## the gas-phase reaction InMe2(dmp) + H2O → InMe(OH)(dmp) + CH4, dmp: 3-dimethylaminopropyl
transition-state theory on PBE0-D3(BJ) results
remark: not checked against measurements; the barrier from the reactants' complex may be much higher
log10 of the rate per molecule in s⁻¹ under 100 Pa of the co-reactant (200 °C): -4.3
log10 of the rate per molecule in s⁻¹ under 100 Pa of the co-reactant (300 °C): -3.1
log10 of the rate per molecule in s⁻¹ under 100 Pa of the co-reactant (400 °C): -2.3

## gas-phase reaction Mo(acac)3 + NH3 → Mo(NH2)(acac)2 + Hacac, acac: acetylacetonato
transition-state theory on ωB97M(2)//PBE0-D3(BJ) results
remark: not checked against measurements; the saddle lies below the separated products; the barrier from the reactants' complex may be much higher
log10 of the rate per molecule in s⁻¹ under 100 Pa of the co-reactant (200 °C): -12.2
log10 of the rate per molecule in s⁻¹ under 100 Pa of the co-reactant (300 °C): -9.6
log10 of the rate per molecule in s⁻¹ under 100 Pa of the co-reactant (400 °C): -7.7